{"compound": "Cd4TeS3", "space_group": "R3m", "method": "DFT (r2SCAN)", "ρ_calc [g cm⁻³]": 5.06, "decomposition energy ΔEd (compound minus competing phases) [meV/atom]": 40, "E_coh [eV per atom]": 2.64}
{"compound": "BiCu3S3", "space_group": "P212121", "method": "DFT (r2SCAN)", "ρ_calc [g cm⁻³]": 6.12, "decomposition energy ΔEd (compound minus competing phases) [meV/atom]": 12, "E_coh [eV per atom]": 3.55, "measured": "density 6.19 g/cm³ (wittichenite, calculated from X-ray cell)"}
{"compound": "Ca2In2Se5", "space_group": "P-3m1", "method": "hybrid DFT (HSE06)", "calculated Eg^dir [eV]": 1.02}
{"compound": "Zn₃MnSe₄", "space_group": "No. 215", "method": "r2SCAN+rVV10", "net spin moment [μB/atom]": 0.00}
{"compound": "Pr3PdPt2Al3", "space_group": "P-62m", "method": "DFT (r2SCAN)", "bulk modulus K [GPa]": 99}
{"compound": "Hf₂Te₃", "space_group": "No. 148", "method": "r2SCAN+rVV10", "enthalpy of formation [eV per atom]": -0.91}
{"compound": "samarium vanadate", "space_group": "No. 141", "method": "hybrid DFT (HSE06)", "remark": "4f levels left out", "calculated Eg^dir [eV]": 4.51, "calculated energy gap including spin-orbit interaction [eV]": 4.51}
{"compound": "Nowotny–Juza lithium zinc arsenide", "method": "DFT (r2SCAN)", "ρ_calc [g cm⁻³]": 4.75, "decomposition energy ΔEd (compound minus competing phases) [meV/atom]": -123, "E_coh [eV per atom]": 2.60, "measured": "density 4.58 g/cm³ (zincblende)"}
{"compound": "ZnBiSb", "space_group": "No. 1", "method": "r2SCAN+rVV10", "enthalpy of formation [eV per atom]": 0.11}
{"compound": "Ho2Sn2O7", "space_group": "Fd-3m", "method": "r2SCANh", "remark": "4f levels left out", "calculated Eg^dir [eV]": 4.51}
{"compound": "FeIr₇", "space_group": "No. 225", "method": "Meep, on r2SCAN", "dense-line contrast of the mask [%]": 92.7, "mask-induced best-focus difference between two pitches [nm]": 13.2}
{"compound": "Ba₃Zn₄", "space_group": "No. 71", "method": "r2SCAN+rVV10, harmonic", "lowest zone-center optical phonon frequency from r2SCAN (imaginary modes shown as negative) [cm-1]": 39, "ω_max(Γ) (r2SCAN, no LO-TO splitting) [cm-1]": 142, "min. cell-doubling phonon freq. (r2SCAN, imaginary as negative) [cm-1]": 18, "largest imaginary phonon frequency (r2SCAN, given as negative, 0 if none) [cm-1]": 0, "highest lattice vibrational frequency from the r2SCAN meta-GGA [cm-1]": 142, "average phonon frequency ⟨ω⟩ calculated with r2SCAN [cm-1]": 83}
{"compound": "K₂PdS₂", "space_group": "No. 71", "system": "(0 1 1) surface plane", "method": "r2SCAN+rVV10", "ionisation energy [eV]": 3.43}
{"compound": "Ca₆Bi₃O", "space_group": "No. 9", "method": "r2SCAN+rVV10", "remark": "the magnetic order is undecided", "site magnetic moment (max.) [μ_B]": 0.05, "saturation magnetisation μ_0M_s [T]": 0.03, "modulus of the electron spin polarization P(EF) [%]": 56}
{"compound": "HfAg", "space_group": "No. 129", "method": "DFT (r2SCAN)", "enthalpy of formation [eV per atom]": -0.11}
{"compound": "MgSc₂S₃", "space_group": "No. 164", "method": "r2SCAN, from the optical spectrum", "conduction-electron plasma energy [eV]": 3.19}
{"compound": "Sc₂InN", "space_group": "No. 194", "method": "DFT (r2SCAN)", "ρ_calc [g cm⁻³]": 5.30, "decomposition energy ΔEd (compound minus competing phases) [meV/atom]": 40, "E_coh [eV per atom]": 5.14, "density of states at the Fermi level [per eV per atom]": 0.54}
{"compound": "Ba₂InO", "space_group": "No. 63", "method": "r2SCAN+rVV10", "net spin moment [μB/atom]": 0.00}
{"compound": "zinc thiogallate", "space_group": "No. 111", "method": "Boltzmann equation in r2SCAN", "coherence fraction κC/(κP + κC) at 300 K from r2SCAN BTE calculations [%]": 0.00, "max/min LTC anisotropy at 300 K (DFT-r2SCAN + BTE)": 1.18, "300 K lattice thermal conductivity (LTC) in the lowest-κ direction from r2SCAN Boltzmann transport calculations [W/(m K)]": 14.10, "mean relative phonon linewidth at 300 K (BTE, r2SCAN) [%]": 0.70, "direction-averaged lattice contribution to the thermal conductivity at 300 K from Boltzmann transport theory at the r2SCAN level [W/(m K)]": 15.83}
{"compound": "La₃CoZn", "space_group": "No. 11", "system": "(1 0 2̄) surface plane", "method": "DFT (r2SCAN)", "surface energy per unit area [J/m2]": 0.71}
{"compound": "WRh₆Sn", "space_group": "No. 123", "system": "(1 1 3) surface plane", "method": "DFT (r2SCAN)", "work function [eV]": 4.66}
{"compound": "Ti₄MoTe₄", "space_group": "No. 87", "system": "(1 2 0) surface plane", "method": "r2SCAN+rVV10", "work function [eV]": 3.82}
{"compound": "Y₄Zn₂O", "space_group": "No. 12", "method": "DFT (r2SCAN)", "remark": "the magnetic order is undecided", "site magnetic moment (max.) [μ_B]": 0.13, "saturation magnetisation μ_0M_s [T]": 0.14, "modulus of the electron spin polarization P(EF) [%]": 3}
{"compound": "silicon monoselenide", "space_group": "No. 36", "method": "strained cells' levels (r2SCAN, without spin-orbit coupling)", "deformation potential constant for holes [eV]": 1.6}
{"compound": "TiP-type zirconium monoarsenide", "method": "DFT (r2SCAN)", "ρ_calc [g cm⁻³]": 6.73, "decomposition energy ΔEd (compound minus competing phases) [meV/atom]": -221, "E_coh [eV per atom]": 5.61, "density of states at the Fermi level [per eV per atom]": 0.34}
{"compound": "RbAgO₂", "space_group": "No. 63", "method": "a thermal average over PBEsol's bands (fitted to HSE06's)", "n-type conductivity effective mass from HSE06 bands [m₀]": 1.637}
{"compound": "In2AlN3", "space_group": "Cmc21", "method": "hybrid DFT (HSE06)", "atomic volume [Å^3/atom]": 13.5}
{"compound": "MgCrVO4", "space_group": "Imma", "method": "DFT (r2SCAN)", "site magnetic moment (max.) [μ_B]": 2.40, "saturation magnetisation μ_0M_s [T]": 0.16, "energy gain of the FM state over the most stable alternative spin configuration [meV per magnetic atom]": -51}
{"compound": "Li2CdGeTe4", "space_group": "I-42m", "method": "MPB, on r2SCAN+rVV10 with the gap of HSE06", "shortest wavelength with anomalous dispersion in a waveguide [nm]": 1038}
{"compound": "AlB2-type HfB2", "space_group": "P6/mmm", "method": "DFT (r2SCAN)", "principal plasma energy ratio ħω_p,mid/ħω_p,max": 1, "planar-surface αs [%]": 45, "light transmittance τv of a layer of thickness 10 nm under daylight illumination [%]": 22, "negative of the ratio of the real to the imaginary part of the permittivity at 633 nm": 0.00, "reflectivity at 633 nm [%]": 53, "absolute reflectance anisotropy between polarizations at 633 nm [points]": 0}
{"compound": "Ta4CoAs", "space_group": "P4/nbm", "method": "r2SCAN+rVV10", "ρ_calc [g cm⁻³]": 15.01, "decomposition energy ΔEd (compound minus competing phases) [meV/atom]": -99, "E_coh [eV per atom]": 7.35, "density of states at the Fermi level [per eV per atom]": 0.27}
{"compound": "IrAl₃", "space_group": "No. 194", "system": "(101̄1) surface plane", "method": "DFT (r2SCAN)", "work function [eV]": 4.25}